First-principles data

rev-vdW-DF2 run on reaction Ta(N(CH3)2)3N* + H* → Ta(N(CH3)2)2N* + HN(CH3)2* on N-terminated ε-TaN(10-11) (remark: a lower path, on which other bonds change too, may exist) finished: Ta-N distance in the transition state (breaking bond) = 2.47 Å, N-H distance in the transition state (forming bond) = 1.25 Å, magnitude of the transition state's imaginary frequency (rigid slab) = 866 cm-1, net Bader charge on the adsorbate in the transition state = -0.51 e, zero-point correction to the forward barrier = -0.03 eV